DFT results

Crystal	Symmetry	System	Theory	Remark	Surface energy [J/m²]
Cs3RbK2Sb2(11-20)	P3m1, No. 156	12.3 Å thick film	HSE06	doubtful: it includes the strain energy of another functional's geometry	0.21
BiGaSe3(010)	P2_1/m, No. 11	15.6 Å thick film	r2SCAN	doubtful: it includes the strain energy of another functional's geometry	0.18
Sc2HfPd3Ge3(110)	Amm2, No. 38	3.7 Å thick film	PET-MAD-S 1.6 (machine-learned potential)	-	1.80
Rb2NbO3F(100)	I4mm, No. 107	8.0 Å thick film	PBEsol	-	0.50
TaNb2Ru5	Pbam	(100) surface, 5.4 Å film	PBEsol	-	3.04
K2MgSnTe4(100)	I-42m, No. 121	17.1 Å thick film	r2SCAN	-	0.20
MgIn6Sn2	P-3m1	(10-10) surface, 9.0 Å film	LDA	-	0.45
BeHfSi(11-20)	P6_3/mmc, No. 194	9.2 Å thick film	PET-MAD-S 1.6 (machine-learned potential)	-	2.31